Calculated properties

| crystal | symmetry | case | method | remark | isotropic ⁶⁹Ga hyperfine coupling a [MHz] | axial ⁶⁹Ga hyperfine coupling b (A∥ = a + 2b) [MHz] |
|---|---|---|---|---|---|---|
| monoclinic gallium sesquioxide | - | pair made of a Ca substitutional on Ga and the O vacancy, charge +3, spin 1, on the Ga site with 4 O at a mean 1.84 Å and the O site with 3 Ga at a mean 1.91 Å, about C1 symmetry, nucleus: Ga with 4 O at 1.81 to 1.91 Å, 1.91 Å from the atom with the most spin, mean of 2 alike | HSE06 | the isotropic part lacks core polarization | -37.1 | -0.57 |
| wurtzite GaN | P63mc | Li on Ga's site next to S on N's site, charge 0, spin 1/2, about Cs symmetry, nucleus: Ga with 4 N at 1.93 to 1.94 Å, 1.94 Å from the atom with the most spin, mean of 2 alike | PBEsol on HSE06 geometries | the isotropic part lacks core polarization | -71.6 | 1.92 |
| zinc-blende GaAs | F-43m | Te on As's site next to a vacancy of Ga, charge -1, spin 1/2, about Cs symmetry, nucleus: Ga with 4 As at 2.44 to 2.49 Å, 5.95 Å from the atom with the most spin, mean of 2 alike | HSE06 | sensitive to the k-mesh; the isotropic part lacks core polarization | 30.5 | 5.90 |